DFT results

1. wurtzite ZnO (P63mc), C on O's site, charge -1, Cs symmetry: PBEsol at r²SCAN's lattice average distance between the defect C atom and 4 neighboring Zn atoms 1.941 Å